Simulation summary

When Zr substituting for Ti (site 1 of 2) in HfTi2SiC4 (P3m1) (1 in 8) is calculated with vdW-DF-cx (remark: doubtful: it includes the strain energy of another functional's geometry), the substitution energy is 0.2 eV.
When Ge substituting for Si in Sc6PdSi2 (P31m) (1 in 6) is calculated with r2SCAN (remark: doubtful: the cells may differ in a second way, such as a distortion that only some of them made, so their differences needn't come from the stated change), the substitution energy is -0.4 eV.
When the point defect Sn_Zn in zinc-blende ZnS (F-43m, no. 216) (1 in 16) is calculated with r2SCAN+rVV10, the substitution energy is 2.6 eV.
When Cu substituting for Fe in Fe3Al2Ge (P63/mmc) (1 in 18) is calculated with MACE-MPA-0 (machine-learned potential), the substitution energy is 0.3 eV.
We ran r2SCAN+SOC on In substituting for Pb (site 1 of 8) in Pb8S3Se3Te2 (Pm) (1 in 16) (remark: doubtful: it includes the strain energy of another functional's geometry) and found that its substitution energy is 0.3 eV.
When the point defect Sb_Ti in Ti2AlN (P63/mmc, no. 194) (1 in 16) is calculated with PET-OMAD-S (machine-learned potential), the substitution energy is 4.4 eV.
We ran HSE06 on the point defect Ca_W (12-fold site) in beta-tungsten (1 in 32) and found that its substitution energy is 5.7 eV.
When Sc substituting for Ta (next to 12 Co and 4 Ta) in TiTa3Co8 (P-4m2) (1 in 6) is calculated with r2SCAN+rVV10, the substitution energy is -0.2 eV.
When the point defect Pb_Nb in niobium tetratelluride (C2/c, no. 15) (1 in 6) is calculated with HSE06 (remark: doubtful: it includes the strain energy of another functional's geometry), the substitution energy is 2.6 eV.
We ran PBEsol on a vanadium-on-manganese substitution (site 2 of 4) in Mn13Si3 (Pm-3m, no. 221) (1 in 26) (remark: doubtful) and found that its substitution energy is -0.8 eV.
When the point defect Br_O (3-fold site) in gadolinium niobate (C2/c, no. 15) (1 in 16) is calculated with MS-PBEl (remark: doubtful: it includes the strain energy of another functional's geometry), the substitution energy is 5.4 eV.
We ran PET-MAD-S 1.6 (machine-learned potential) on the point defect Al_Pt in Cr3Si-type Mo3Pt (1 in 8) and found that its substitution energy is -1.0 eV.
When the point defect Ga_Al in IrCuAl2 (Fm-3m, no. 225) (1 in 16) is calculated with SG4, the substitution energy is 0.7 eV.
When the point defect Zn_Ge in Mn3GeC (Pm-3m, no. 221) (1 in 7) is calculated with SevenNet-l3i5 (machine-learned potential), the substitution energy is 0.0 eV.
We ran BEEF-vdW on the point defect Bi_Zr in zirconium pentatelluride (Cmcm, no. 63) (1 in 6) (remark: doubtful) and found that its substitution energy is 3.3 eV.
When the point defect Pt_Sn in chalcopyrite zinc tin arsenide (1 in 8) is calculated with vdW-DF3-opt2 (remark: doubtful: it includes the strain energy of another functional's geometry), the substitution energy is 0.9 eV.